DFT results

We ran DFT-r2SCAN on tetragonal Mn2Co5SiB2 (P4/mbm) and found that its mass per unit volume is 7.66 g/cm^3, its signed distance to the hull of all other phases (positive above) is 14 meV per atom, its energy of cohesion is 5.07 eV per atom and its Fermi-level density of states is 0.41 per eV per atom.
We ran DFT-r2SCAN on the (30-31) surface of hexagonal intermetallic ZrTi2 (P6/mmm) and found that its surface formation energy is 1.98 J m⁻².
We ran DFT-r2SCAN on orthorhombic Ni3V2O8 (nickel vanadium oxide) (Cmce) and found that its elastic shear modulus is 72 GPa and its elastic modulus (E) is 185 GPa.
When tetragonal intermetallic PdCu4 (P42/m) is calculated with DFT-r2SCAN, the B_0 is 168 GPa.
We ran DFT-r2SCAN on LuMn2Ga2C (P4/mmm) and found that its largest atom-resolved magnetic moment is 2.73 μ_B, its μ_0M is 0.00 T, its modulus of the electron spin polarization P(E_F) is 0.00 % and its energetic preference for ferromagnetism over the lowest-lying alternative ordering is -44 meV per magnetic atom.
When rhombohedral HgCdTeSe (R3m) is calculated with DFT-HSE06, the calculated E_gap is 0.40 eV.
We ran r2SCAN+rVV10 on Mg2ZnTe3 (Cmc21) and found that its mean atomic volume is 31.6 Å³/atom.
When orthorhombic YGe3 (yttrium germanide) (Cmcm) is calculated with DFT-PBEsol, the net magnetization is 0.00 μB/atom.
We ran DFT-r2SCAN on the (02-21) surface of β-TeO3 and found that its surface formation energy is 1.45 J m⁻².
We ran r2SCAN+rVV10 on the (001) surface of tetragonal CaCoB (calcium cobalt boride) (P4/nmm) (no spin) and found that its workfunction is 3.53 eV.
We ran PBEsol+DMFT at 600 K with U = 10 eV, paramagnetic on spinel CdMn2O4 (u: 10.0, double counting: following, bands: pbesol, kelvin: 600) and found that its gap in the paramagnetic DMFT spectral function is 2.7 eV, its largest dynamically screened local magnetic moment along a single axis in the paramagnetic phase (DMFT) is 3.93 μ_B and its highest DMFT-calculated instantaneous local moment along the quantization axis is 4.00 μ_B.
When orthorhombic CaTi2SnO6 (calcium titanium tin oxide) (Pmc21) is calculated with G₀W₀@r2SCAN, the calculated E_g,dir − E_g (G0W0, no excitonic effects) is 0.14 eV.
When triclinic Zr3SnO8 (zirconium tin oxide) (P1) is calculated with DFT-r2SCAN, the calculated minimum direct band gap is 4.08 eV.
When rhombohedral MgHgO2 (magnesium mercury oxide) (R-3m) is calculated with DFT-r2SCAN (remark: without LO-TO splitting), the highest Γ-point phonon frequency is 682 cm^-1.
We ran r2SCAN+rVV10 on trigonal SbTeBr (P3m1) and found that its enthalpy of formation is -0.39 eV per atom.
We ran DFT-r2SCAN on orthorhombic NaPt3O6 (sodium platinum oxide) (Cmmm) and found that its elastic shear modulus is 72 GPa and its elastic modulus (E) is 191 GPa.